Calculations on the recoil ejection of H from the surface of Si(111), with one OH on each top Si atom (primary knock-on atom H, 0.01 Å deeper than the outermost atom, 1 H–O bond to the slab, directed along the normal toward vacuum, 1.15 nm² cell, 0 K) with HSE06 on r2SCAN geometries (remark: the same calculation in r2SCAN missed its lab check on differences between elements' cohesive energies) yield an energy to remove a neutral H atom to infinity without relaxation of 4.83 eV.
Calculations on the recoil ejection of SiHF from the surface of H-terminated Si₀.₅Ge₀.₅(100)-(2×1) (one H per dimer atom) after addition of 0.8 HF per nm² (recoil group: whole SiHF, direction: outward normal, Si-Si bonds to surface: 2, depth of group's Si below highest atom: 1.47 Å, cell: 1.22 nm², temperature: 0 K) with RPBE on r2SCAN geometries (remark: not checked against measurements) yield an unrelaxed binding energy of SiHF (cost of removal as a neutral unit, all atoms fixed) of 3.75 eV.
With r2SCAN+rVV10 on r2SCAN geometries, we obtain for the recoil ejection of F from the surface of fluorinated monoclinic HfO2(001), with 7.6 bridging F per nm² (F knocked outward at 0° to the surface normal, no atom higher, 2 F-Hf bonds to the substrate, 1.06 nm² supercell at 0 K) (remark: not checked against measurements) an energy to remove a neutral F atom to infinity without relaxation of 7.41 eV.
Calculations on the recoil ejection of SiF from the surface of SiO₂ in the α-cristobalite phase with 4.9 F atoms per nm² on its (101) facet (outward momentum normal to the surface imparted to the entire SiF moiety, attached via 3 Si–O bonds with its Si lying 1.45 Å beneath the topmost atom, 1.63 nm² simulation cell, 0 K) with PBEsol on r2SCAN geometries (remark: not checked against measurements) yield an unrelaxed binding energy of SiF (cost of removal as a neutral unit, all atoms fixed) of 16.26 eV.